[DD-PBE0 on HSE06 geometries] 4H-SiC (space group P6₃mc), silver-for-silicon substitution, 4H polytype, charge -2, spin 1/2, on the hexagonal site of Si, about C1 symmetry, nucleus: C with 4 Si at 1.87 to 1.90 Å, 6.35 Å from the atom with the most spin: isotropic HFCC for ¹³C = 11.1 MHz, b(¹³C) (where A∥ = a + 2b) = 5.50 MHz, site spin magnetisation (Voronoi-cell integration) = 0.046 electrons